{"formula": "PtCa2Ge2", "sg": "C2/m", "case": "neutral Ca vacancy defect (VCa) (11-fold site), relative to the pure elements, supercell of 30 atoms", "xc": "r2SCAN", "E_form [eV]": 3.32}
{"formula": "Rh5W3", "sg": "Amm2", "case": "neutral W vacancy defect (VW) (site 3 of 3), 32-atom host supercell, Rh-rich regime", "xc": "HSE06", "remark": "doubtful: it includes the strain energy of another functional's geometry", "E_form [eV]": 1.80}
{"formula": "Zn2PdTa", "sg": "P4/mmm", "case": "neutral Pd vacancy defect (VPd), relative to the pure elements, supercell of 32 atoms", "xc": "r²SCAN+SOC", "E_form [eV]": 1.44}
{"formula": "SnCdPb2Se4", "sg": "R-3m", "case": "neutral Se vacancy defect (VSe) (next to 3 Cd and 3 Pb), relative to the pure elements, supercell of 32 atoms", "xc": "PBEsol", "E_form [eV]": 2.22}
{"formula": "Sc3BC3", "sg": "P4/mmm", "case": "neutral C vacancy defect (VC) (next to 6 Sc), relative to the pure elements, supercell of 28 atoms", "xc": "HSE06", "remark": "doubtful: it includes the strain energy of another functional's geometry", "E_form [eV]": 0.64}
{"formula": "ScCrS3", "sg": "R-3", "case": "neutral Sc-on-Cr antisite, 30-atom cell, from the pure elements", "xc": "PBEsol", "E_form [eV]": -2.99}
{"formula": "SnAl3Nb12", "sg": "Pmmm", "case": "neutral Nb vacancy defect (VNb) (site 3 of 5), relative to the pure elements, supercell of 32 atoms", "xc": "HSE06", "remark": "doubtful: it includes the strain energy of another functional's geometry", "E_form [eV]": 2.62}
{"formula": "Ga3AuPd4Sr2", "sg": "P-4m2", "case": "neutral interstitial Au (Au_i), relative to the pure elements, supercell of 30 atoms", "xc": "PBEsol", "remark": "doubtful: a label or description may not fit the structure that was computed", "E_form [eV]": 0.37}
{"formula": "ZnLaF5", "sg": "C2/c", "case": "neutral interstitial O (O_i), relative to the pure elements, supercell of 28 atoms", "xc": "PBEsol", "E_form [eV]": 2.30}
{"formula": "Al4Ni2PtRu", "sg": "P4/mmm", "case": "neutral Ni vacancy defect (VNi) (site 1 of 2), relative to the pure elements, supercell of 32 atoms", "xc": "PBEsol", "E_form [eV]": 0.79}
{"formula": "Sc2LaMg9", "sg": "C2/m", "case": "neutral Mg vacancy defect (VMg) (10-fold site), relative to the pure elements, supercell of 36 atoms", "xc": "PBEsol", "E_form [eV]": 0.93}
{"formula": "UGa3", "sg": "Pm-3m", "case": "neutral U vacancy, 32-atom cell, U-rich", "xc": "PET-OMat-S (machine-learned potential)", "E_form [eV]": 1.88}
{"formula": "ordered Cd0.6Zn0.4Te", "sg": "I-4m2", "case": "neutral Cd vacancy defect (VCd) (site 1 of 2), relative to the pure elements, supercell of 30 atoms", "xc": "optB88-vdW", "remark": "doubtful: it includes the strain energy of another functional's geometry", "E_form [eV]": 2.10}
{"formula": "Mo6W5V", "sg": "Immm", "case": "neutral Mo vacancy defect (Va_Mo) (next to 1 V and 7 W), relative to the pure elements, supercell of 24 atoms", "xc": "MACE-MPA-0 (machine-learned potential)", "E_form [eV]": 3.61}
{"formula": "Pb3SnSe3Te", "sg": "Amm2", "case": "neutral Pb-on-Sn antisite, 32-atom cell, from the pure elements", "xc": "MS0", "remark": "doubtful: it includes the strain energy of another functional's geometry", "E_form [eV]": -0.31}
{"formula": "ReOCl4", "sg": "I4", "case": "neutral Cl vacancy, 30-atom cell, from the pure elements", "xc": "PBEsol", "remark": "doubtful: it includes the strain energy of another functional's geometry", "E_form [eV]": 1.84}
{"formula": "Zn2Ni3Y", "sg": "Cmmm", "case": "neutral Ni vacancy defect (VNi) (12-fold site), relative to the pure elements, supercell of 36 atoms", "xc": "HSE06", "remark": "doubtful: it includes the strain energy of another functional's geometry", "E_form [eV]": 1.14}
{"formula": "Pd3Pt4TiSi8", "sg": "Pm", "case": "neutral Si vacancy defect (VSi) (site 7 of 8), relative to the pure elements, supercell of 32 atoms", "xc": "HSE06", "remark": "doubtful: it includes the strain energy of another functional's geometry", "E_form [eV]": 1.37}
{"formula": "GaIn4ScN6", "sg": "P3", "case": "neutral Ga-on-In antisite (GaIn) (site 1 of 2), relative to the pure elements, supercell of 36 atoms", "xc": "r²SCAN+rVV10", "E_form [eV]": -0.94}
{"formula": "Pd5PtLa8", "sg": "I-4", "case": "neutral La vacancy defect (VLa) (next to 2 Pd and 1 Pt), relative to the pure elements, supercell of 28 atoms", "xc": "r2SCAN", "E_form [eV]": 1.86}
{"formula": "ZnPd5", "sg": "P-62m", "case": "neutral Pd vacancy defect (VPd) (next to 10 Pd and 2 Zn), 36-atom host supercell, Pd-rich regime", "xc": "r2SCAN", "E_form [eV]": 1.30}
{"formula": "Al2GaZr", "sg": "I4/mmm", "case": "neutral Al vacancy defect (VAl), relative to the pure elements, supercell of 36 atoms", "xc": "PBEsol", "E_form [eV]": 2.71}
{"formula": "AlCu6Ag5", "sg": "Cm", "case": "neutral interstitial H (H_i), relative to the pure elements, supercell of 36 atoms", "xc": "PBEsol", "E_form [eV]": 0.25}
{"formula": "GeSb2S4", "sg": "R3m", "case": "neutral S vacancy defect (VS) (site 1 of 4), relative to the pure elements, supercell of 28 atoms", "xc": "rev-vdW-DF2", "remark": "doubtful: the cell, or its vacuum, may be too small for this result", "E_form [eV]": 1.84}